Calculated properties

| crystal | space group | system | method | remark | result |
|---|---|---|---|---|---|
| COTi2 | No. 166 | (10-10) facet, 5.2 Å film | PBEsol | - | work function φ 4.07 eV |
| Ba2Sn | Pnma | Cd substituting for Sn, 1 in 8 | PBEsol | doubtful: the moment doesn't fit the electron count, so bands are partly filled on this k-mesh | net spin magnetization integrated over the cell 1.76 Bohr magnetons; maximum spin magnetic moment on a single atom 0.094 Bohr magnetons |
| BC5Li | No. 38 | (010) facet, 3.8 Å film | PBEsol | - | work function φ 5.68 eV |
| ordered Hf0.5Zr0.5As2 | No. 31 | (100) facet, 5.5 Å film | PBE | - | work function φ 4.49 eV |